Computed values

Crystal	Case	Method	Remark	Result
AlMe3 adsorbed on bare Ni(100)	associative (non-dissociative) adsorption at 1.04 nm⁻²	vdW-DF2	at best metastable, as a reacted form is lower in r2SCAN+rVV10	d_min(C_ads-Ni_surf) 2.07 Å
cyclo[C(CCH)CCHCHCH] adsorbed on Al/Ni-terminated NiAl(110)	-	rev-vdW-DF2	-	d_min(C–Ni), adsorbate C to surface Ni 1.95 Å; d_min(C–Al), adsorbate C to surface Al 2.01 Å; longest intra-adsorbate C-C bond length 1.49 Å